cyclo[SiSiSi] adsorbed on Ru(10-15); rev-vdW-DF2 (remark: an adsorbate's atoms are at most weakly bonded to each other); shortest adsorbate-to-substrate Si–Ru bond distance: 2.43 Å; longest intra-adsorbate Si-Si bond length: 2.83 Å